Ni2MnAl in Fm-3m / r2SCAN / unscreened Drude plasma energy 6.85 eV / energy of the lowest-lying plasmon 16.23 eV / solar absorptance at zero transmittance 40 % / visible light transmission (VLT) through a 10 nm film 34 % / average interband ε₂ between 800 and 2500 nm 6.8
SnPt9Hf2 in P4/mmm / r2SCAN / unscreened Drude plasma energy 1.80 eV / smallest eigenvalue of the unscreened plasma frequency tensor 1.54 eV / energy of the lowest-lying plasmon 13.39 eV / solar absorptance at zero transmittance 43 % / visible light transmission (VLT) through a 10 nm film 12 % / width of the photon-energy range with hyperbolic dispersion 0.00 eV
Zn3Pd2Zr in P6/mmm / r2SCAN / unscreened Drude plasma energy 4.72 eV / smallest eigenvalue of the unscreened plasma frequency tensor 4.04 eV / energy of the lowest-lying plasmon 12.22 eV / negative of the ratio of the real to the imaginary part of the permittivity at 633 nm 0.12 / solar absorptance at zero transmittance 39 % / visible light transmission (VLT) through a 10 nm film 27 %
Al5ZnRu6 in Immm / r2SCAN / unscreened Drude plasma energy 6.17 eV / smallest eigenvalue of the unscreened plasma frequency tensor 5.79 eV / energy of the lowest-lying plasmon 20.77 eV / negative of the ratio of the real to the imaginary part of the permittivity at 633 nm 1.9 / solar absorptance at zero transmittance 29 % / visible light transmission (VLT) through a 10 nm film 63 %
AlCuBa in P213 / r2SCAN / unscreened Drude plasma energy 1.58 eV / energy of the lowest-lying plasmon 10.03 eV / negative of the ratio of the real to the imaginary part of the permittivity at 633 nm 0.29 / solar absorptance at zero transmittance 42 % / visible light transmission (VLT) through a 10 nm film 26 % / average interband ε₂ between 800 and 2500 nm 33
RuSc2Si2 in P4/mbm / r2SCAN / unscreened Drude plasma energy 3.48 eV / smallest eigenvalue of the unscreened plasma frequency tensor 2.61 eV / energy of the lowest-lying plasmon 18.07 eV / solar absorptance at zero transmittance 48 % / visible light transmission (VLT) through a 10 nm film 23 % / width of the photon-energy range with hyperbolic dispersion 0.00 eV
PdVNb2 in P4/mmm / r2SCAN / unscreened Drude plasma energy 5.19 eV / smallest eigenvalue of the unscreened plasma frequency tensor 5.13 eV / energy of the lowest-lying plasmon 10.84 eV / negative of the ratio of the real to the imaginary part of the permittivity at 633 nm 0.15 / solar absorptance at zero transmittance 35 % / visible light transmission (VLT) through a 10 nm film 13 %
PtNi3Si4 in Pmm2 / r2SCAN / unscreened Drude plasma energy 4.57 eV / smallest eigenvalue of the unscreened plasma frequency tensor 3.97 eV / energy of the lowest-lying plasmon 21.85 eV / solar absorptance at zero transmittance 46 % / visible light transmission (VLT) through a 10 nm film 22 % / width of the photon-energy range with hyperbolic dispersion 0.00 eV